Simulation summary

According to rev-vdW-DF2//r2SCAN+rVV10, the etch step (*Si)3Si• + Br2(g) → (*Si)3SiBr + Br(g) (the dangling bond taking Br from Br2) on Si(111) with one F on each top Si atom (1.15 nm² supercell) (remark: not checked against measurements) has a desorption energy of the gaseous product of 0.30 eV.
According to PBEsol on r2SCAN geometries, vacancy-assisted Ti migration in tungsten hemicarbide (W₂C) in P3̄1m (substitutional on the W site, paired with V_W) (remark: the same calculation in r2SCAN missed its lab check) has an activation energy of diffusion at a fixed vacancy concentration of 3.05 eV.
According to ωB97M-V//ωB97X-D3(BJ), the gas-phase dissociation Si(OH)2(OEt)2 → Si(OH)(OEt)2 + OH (remark: not checked against measurements) has a bond dissociation energy at 0 K of 5.94 eV.
According to ωB97M-V//ωB97X-D3(BJ), the gas-phase dissociative ionization e⁻ + HfCp2H2 → HfCpH2⁺ + Cp + 2 e⁻ (remark: not checked against measurements) has a thermochemical threshold energy at 0 K of 11.24 eV.